r²SCAN run on rhombohedral Au3Ca2Si in R-3m, constrained to the Ca2Pd3Si lattice finished: mean distance to the nearest neighbour = 2.711 Å, mean distance from the Au site to its 12 nearest neighbours = 2.920 Å
r²SCAN run on monoclinic Ag2AsBiO6 in C2, +2.4% strain along [100], no Poisson relaxation finished: mean distance to the nearest neighbour = 1.981 Å, shortest distance from Bi to its first shell of neighbours = 2.122 Å, longest distance from Bi to its first shell of neighbours = 2.155 Å
r²SCAN run on trigonal AlAs2In5Sb4 in P3m1, constrained to the Ga5AlAs2Sb4 lattice finished: mean distance to the nearest neighbour = 2.568 Å, mean distance from the In site to its 4 nearest neighbours = 2.609 Å
HSE06+D3 run on rhombohedral Br2CY2 in R-3m, [11-20], [0001] shear strain component = +3.6% finished: mean distance to the nearest neighbour = 2.671 Å, shortest distance from Br to its first shell of neighbours = 2.882 Å, longest distance from Br to its first shell of neighbours = 2.888 Å
r²SCAN run on tetragonal tin disulfide in I4/mcm, constrained to the PbS2 lattice finished: mean distance to the nearest neighbour = 2.421 Å, mean distance from the Sn site to its 8 nearest neighbours = 3.095 Å
r²SCAN run on Cd2Pb2STe3 in P3m1, on the lattice of Cd2Hg2STe3 finished: mean distance to the nearest neighbour = 2.727 Å, mean distance from the Pb site to its 4 nearest neighbours = 2.876 Å
r²SCAN run on trigonal IrLiTe2 in P-3m1, [11-20], [1-100] shear strain component = +6.75% finished: mean distance to the nearest neighbour = 2.726 Å, shortest distance from Li to its first shell of neighbours = 2.902 Å, longest distance from Li to its first shell of neighbours = 3.018 Å
HSE run on orthorhombic AlGa4P4Sb in Imm2, -3% biaxial strain parallel to (001), zero out-of-plane strain finished: mean distance to the nearest neighbour = 2.347 Å, shortest distance from P to its first shell of neighbours = 2.319 Å, longest distance from P to its first shell of neighbours = 2.346 Å
r²SCAN run on trigonal C6NbZr5 in P-3m1, constrained to the NbTi5C6 lattice finished: mean distance to the nearest neighbour = 2.170 Å, mean distance from the Zr site to its 6 nearest neighbours = 2.188 Å
r²SCAN run on Ni5Ge in Cmmm, on the lattice of Ni5Si finished: mean distance to the nearest neighbour = 2.433 Å, mean distance from the Ge site to its 12 nearest neighbours = 2.457 Å
r²SCAN run on rhombohedral CSi3 in R3m, at a pressure of 7.5 GPa finished: mean distance to the nearest neighbour = 1.987 Å, shortest distance from Si to its first shell of neighbours = 1.883 Å, longest distance from Si to its first shell of neighbours = 2.304 Å
GGA-PBEsol run on monoclinic AuBaTe3Y in P21/m, constrained to the BaScAuTe3 lattice finished: mean distance to the nearest neighbour = 2.941 Å, mean distance from the Y site to its 6 nearest neighbours = 3.002 Å